First-principles data

K2NiF4-type CoSr2O4
functional: r2SCAN+U
absolute value of eQV_zz/h at the cobalt nucleus: 150 MHz
highest NQR transition frequency for Co: 32.2 MHz

Pd5MgAs in P4/mmm, tetragonal
functional: r²SCAN
absolute value of eQV_zz/h at the arsenic nucleus: 7.37 MHz
highest NQR transition frequency for As: 3.69 MHz

CrCoS2 in P-4m2, tetragonal
functional: r2SCAN+rVV10
absolute value of eQV_zz/h at the chromium nucleus: 11.1 MHz
highest NQR transition frequency for Cr: 5.55 MHz
sulfur electric field gradient (Vzz): 3.63 ×10²¹ V/m²
EFG asymmetry (S): 0.93
absolute value of eQV_zz/h at the sulfur nucleus: 6.09 MHz
highest NQR transition frequency for S: 3.45 MHz

CaGa3Al4 in P4/mmm
functional: r²SCAN
absolute value of eQV_zz/h at the aluminum nucleus: 4.15 MHz
highest NQR transition frequency for Al: 1.19 MHz

CoSc6Sb2 in P-62m, hexagonal
functional: r²SCAN
absolute value of eQV_zz/h at the antimony nucleus: 16.5 MHz
highest NQR transition frequency for Sb: 4.95 MHz

Rb2AsH in Cmcm, orthorhombic
functional: r2SCAN+rVV10
absolute value of eQV_zz/h at the arsenic nucleus: 214 MHz
highest NQR transition frequency for As: 107 MHz
hydrogen electric field gradient (Vzz): 1.41 ×10²¹ V/m²
EFG asymmetry (H): 0.00
absolute value of eQV_zz/h at the hydrogen nucleus: 0.097 MHz
highest NQR transition frequency for H: 0.073 MHz

Ga3IrNi2Ti3 in P-62m, hexagonal
functional: r²SCAN
absolute value of eQV_zz/h at the nickel nucleus: 14.4 MHz
highest NQR transition frequency for Ni: 7.21 MHz
gallium electric field gradient (Vzz): 7.16 ×10²¹ V/m²
EFG asymmetry (Ga): 0.27
absolute value of eQV_zz/h at the gallium nucleus: 29.6 MHz
highest NQR transition frequency for Ga: 15.0 MHz

BaSrZnS3 in Pnma
functional: r2SCAN+rVV10
absolute value of eQV_zz/h at the strontium nucleus: 16.4 MHz
highest NQR transition frequency for Sr: 2.64 MHz
zinc electric field gradient (Vzz): -1.99 ×10²¹ V/m²
EFG asymmetry (Zn): 0.17
absolute value of eQV_zz/h at the zinc nucleus: 5.87 MHz
highest NQR transition frequency for Zn: 1.75 MHz

C10H12IN3O6S in P21/m, monoclinic
functional: r2SCAN+rVV10
absolute value of eQV_zz/h at the iodine nucleus: 1883 MHz
highest NQR transition frequency for I: 563 MHz

Sr2Ni4GaGe3 in P-4m2
functional: r²SCAN
absolute value of eQV_zz/h at the gallium nucleus: 15.3 MHz
highest NQR transition frequency for Ga: 7.63 MHz

Co4CaB4 in P42/n, tetragonal
functional: r²SCAN
absolute value of eQV_zz/h at the cobalt nucleus: 17.4 MHz
highest NQR transition frequency for Co: 3.59 MHz
boron electric field gradient (Vzz): 1.33 ×10²¹ V/m²
EFG asymmetry (B): 0.49
absolute value of eQV_zz/h at the boron nucleus: 1.30 MHz
highest NQR transition frequency for B: 0.677 MHz

InIr2Mg3La3 in P-62m, hexagonal
functional: r²SCAN
absolute value of eQV_zz/h at the magnesium nucleus: 1.67 MHz
highest NQR transition frequency for Mg: 0.481 MHz

CuNa2CsCl4 in Cmcm, orthorhombic
functional: r2SCAN+rVV10
absolute value of eQV_zz/h at the sodium nucleus: 0.816 MHz
highest NQR transition frequency for Na: 0.410 MHz
copper electric field gradient (Vzz): -2.39 ×10²¹ V/m²
EFG asymmetry (Cu): 0.80
absolute value of eQV_zz/h at the copper nucleus: 12.7 MHz
highest NQR transition frequency for Cu: 6.99 MHz

CoNiTe2 in Ibam, orthorhombic
functional: r2SCAN+rVV10
absolute value of eQV_zz/h at the cobalt nucleus: 17.3 MHz
highest NQR transition frequency for Co: 3.33 MHz
tellurium electric field gradient (Vzz): -15.8 ×10²¹ V/m²
EFG asymmetry (Te): 0.07

InCaBa2Te5 in Cmc21, orthorhombic
functional: r2SCAN+rVV10
absolute value of eQV_zz/h at the indium nucleus: 116 MHz
highest NQR transition frequency for In: 18.4 MHz

GaZrMg2 in P4/mmm, tetragonal
functional: r²SCAN
absolute value of eQV_zz/h at the zirconium nucleus: 13.6 MHz
highest NQR transition frequency for Zr: 4.08 MHz
gallium electric field gradient (Vzz): 8.05 ×10²¹ V/m²
EFG asymmetry (Ga): 0.00
absolute value of eQV_zz/h at the gallium nucleus: 33.3 MHz
highest NQR transition frequency for Ga: 16.6 MHz

GdScH2Br4 in P-6m2
functional: r2SCAN+rVV10
absolute value of eQV_zz/h at the scandium nucleus: 8.71 MHz
highest NQR transition frequency for Sc: 1.87 MHz

Cr2PdNa2O8 in P-1, triclinic
functional: r²SCAN
absolute value of eQV_zz/h at the chromium nucleus: 3.19 MHz
highest NQR transition frequency for Cr: 1.83 MHz

wolframite-type MoNiO4
functional: r2SCAN+U
absolute value of eQV_zz/h at the molybdenum nucleus: 5.36 MHz
highest NQR transition frequency for Mo: 1.44 MHz

Cu2Zn6Al in C2/m
functional: r²SCAN
absolute value of eQV_zz/h at the aluminum nucleus: 7.29 MHz
highest NQR transition frequency for Al: 2.13 MHz

Al3Cu2CoHf3 in P-62m, hexagonal
functional: r²SCAN
absolute value of eQV_zz/h at the cobalt nucleus: 29.3 MHz
highest NQR transition frequency for Co: 6.28 MHz
copper electric field gradient (Vzz): -4.18 ×10²¹ V/m²
EFG asymmetry (Cu): 0.00
absolute value of eQV_zz/h at the copper nucleus: 22.2 MHz
highest NQR transition frequency for Cu: 11.1 MHz

ThGeN in P21/m
functional: r²SCAN
absolute value of eQV_zz/h at the germanium nucleus: 14.5 MHz
highest NQR transition frequency for Ge: 2.30 MHz
nitrogen electric field gradient (Vzz): 0.91 ×10²¹ V/m²
EFG asymmetry (N): 0.39
absolute value of eQV_zz/h at the nitrogen nucleus: 0.449 MHz
highest NQR transition frequency for N: 0.380 MHz

Pd2CoTe4 in C2/m, monoclinic
functional: r²SCAN
absolute value of eQV_zz/h at the palladium nucleus: 9.61 MHz
highest NQR transition frequency for Pd: 2.59 MHz

RuCaSi2 in P21/m, monoclinic
functional: r²SCAN
absolute value of eQV_zz/h at the ruthenium nucleus: 49.1 MHz
highest NQR transition frequency for Ru: 14.5 MHz

Al2Mg2Te5 in P-3m1, trigonal
functional: r2SCAN+rVV10
absolute value of eQV_zz/h at the aluminum nucleus: 7.09 MHz
highest NQR transition frequency for Al: 2.13 MHz

La3Cu4P4O2 in I4/mmm
functional: r²SCAN
absolute value of eQV_zz/h at the oxygen nucleus: 0.580 MHz
highest NQR transition frequency for O: 0.174 MHz

LaY3Cu2 in P4/mmm
functional: r²SCAN
absolute value of eQV_zz/h at the copper nucleus: 2.59 MHz
highest NQR transition frequency for Cu: 1.30 MHz

gehlenite Al2Ca2SiO7
functional: r²SCAN
absolute value of eQV_zz/h at the aluminum nucleus: 9.91 MHz
highest NQR transition frequency for Al: 2.89 MHz
silicon electric field gradient (Vzz): 1.34 ×10²¹ V/m²
EFG asymmetry (Si): 0.00

TaHfMn2O8 in Cmmm, orthorhombic
functional: r2SCAN+U
absolute value of eQV_zz/h at the hafnium nucleus: 1109 MHz
highest NQR transition frequency for Hf: 221 MHz
tantalum electric field gradient (Vzz): -15.8 ×10²¹ V/m²
EFG asymmetry (Ta): 0.94
absolute value of eQV_zz/h at the tantalum nucleus: 1208 MHz
highest NQR transition frequency for Ta: 234 MHz

SrZrP2O8 in C2/m, monoclinic
functional: r²SCAN
absolute value of eQV_zz/h at the zirconium nucleus: 37.3 MHz
highest NQR transition frequency for Zr: 10.9 MHz
phosphorus electric field gradient (Vzz): -3.18 ×10²¹ V/m²
EFG asymmetry (P): 0.04

C6H4BrNO in P21/c, monoclinic
functional: r2SCAN+rVV10
absolute value of eQV_zz/h at the nitrogen nucleus: 4.72 MHz
highest NQR transition frequency for N: 3.81 MHz
bromine electric field gradient (Vzz): 71.5 ×10²¹ V/m²
EFG asymmetry (Br): 0.12
absolute value of eQV_zz/h at the bromine nucleus: 534 MHz
highest NQR transition frequency for Br: 268 MHz

InBa4O in Cmcm, orthorhombic
functional: r2SCAN+rVV10
absolute value of eQV_zz/h at the oxygen nucleus: 0.507 MHz
highest NQR transition frequency for O: 0.149 MHz